crystal  symmetry  system  method  remark  effective Arrhenius activation energy at 300 °C for vacancy-mechanism diffusion along [010] via V_Ti, vacancy formation included [eV]  E_a = E_f + E_m for diffusion along [010] mediated by Ti antisite-vacancy pairs at 300 °C, effective value [eV]
orthorhombic Al₂Ti intermetallic  #65  0.2 atomic percent excess titanium, in the setting with a shorter than b  r2SCAN + dilute-defect thermodynamics  this method missed its lab check on diffusion in compounds; uses lower magnetic states in which it wasn't relaxed  4.66  3.28